With r2SCAN, with HSE06's ε∞, we obtain for Ag5(HF2)2F8 (C2/m) a highest vibration at Γ, with the longitudinal shift of 2285 cm⁻¹.